Computed values

Compound, System, Theory, Remark, C_Q(⁷¹Ga) [MHz]
amorphous InGaZnO4 cooled from the melt at 3 K/ps, "Ga atom (bonded to 4 O; 3.71 Å from the defect) at interstitial H (charge -1; as H on metal; nearest metals Ga at 1.7 Å, Zn at 1.8 Å, Ga at 2.5 Å, In at 2.9 Å and In at 3.2 Å)", HSE06 on r2SCAN geometries, "such values missed their lab check; a learned potential made the glass; usually not the lowest form at this charge; the sign means little, as η is near 1", 13.7
non-crystalline Ga2O3, "Ga atom (bonded to 4 O; to 5 O without the defect; 2.07 Å from the defect) at an O vacancy (charge +2; the missing O was bonded to 3 Ga; nearest metals Ga at 2.1 Å, Ga at 2.4 Å, Ga at 3.0 Å, Ga at 3.2 Å and Ga at 3.5 Å)", HSE06 on r2SCAN geometries, such values missed their lab check; a learned potential made the glass; the structure isn't a minimum in HSE06; includes a lasting rearrangement of the glass, 25.6